Computed values

Task: estimate the GGA-PBEsol result for Li substituting for Ge in Fe13Ge3 in Pm-3m (1 in 6).
Answer: electronic density of states near the Fermi level (within about 0.4 eV) 0.986 states/eV per atom, spin polarisation of the electronic states near the Fermi level -7.08 %, total spin moment per cell 51.85 μB and largest local magnetic moment (spin contribution) 2.440 μB

Task: estimate the SevenNet-l3i5 (machine-learned potential) result for Pb replacing Sr (PbSr) in O$_{4}$SnSr$_{2}$ in Cmce (substituted fraction x = 1/8).
Answer: substitutional energy 3.77 eV